Simulation summary

DFT (r2SCAN) predicts that the nickel gallium silicide Ni4Ga3Si (space group No. 146) has a reflectivity (450 nm) of 49 %, a reflectivity (550 nm) of 53 %, a reflectivity (633 nm) of 56 % and a reflectivity (650 nm) of 56 %. DFT (r2SCAN) gives the palladium silver arsenide Pd7AgAs2 (space group No. 139) an average Bader volume of Pd of 16.8 Å³, an average Bader volume of Ag of 15.6 Å³ and an average Bader volume of As of 14.4 Å³.